DFT results

beta-trilithium phosphate, Br replacing O (Br_{O}) (site 3 of 3), 1 in 16 by GW (G₀W₀@r2SCAN) → computed occupied-unoccupied gap 3.577 eV
In4Se3S (P2/m), 2D sheet, 2 layers by DFT (LDA) → EA 4.90 eV
PtPd3Au2 (P4/mmm), neutral Au vacancy (V_{Au}), 24-atom cell by DFT-r2SCAN → average outward displacement of the defect's nearest neighbors -0.032 angstrom, greatest distance moved by any host atom 0.055 angstrom
CaNi2Ga (P63/mmc) by DFT-HSE06 → N(E) within ~0.2 eV of EF 0.462 states/eV per atom